low-density a-InGaZnO4 (ρ = 4.75 g/cm³), Ga atom (neighbours O at 1.84, 1.84 and 1.87 Å; H at 1.56 Å; nearest metal In at 2.99 Å; 1.56 Å from the defect) at interstitial H (charge -1; as H on metal; nearest metals Ga at 1.6 Å, Ga at 2.0 Å, Ga at 2.8 Å, Zn at 3.3 Å and In at 3.4 Å) / r2SCAN meta-GGA (remark: not checked against measurements; a learned potential made the glass; usually not the lowest form at this charge; without the cell's charged background, about 0.2 eV higher per unit of positive charge; with the core hole its sign may differ) / Ga 1s binding energy shift in the initial-state approximation, relative to the Ga mean in the pristine film -0.16 eV / Ga 1s BE shift (initial state only, same atom, defective minus pristine) -0.35 eV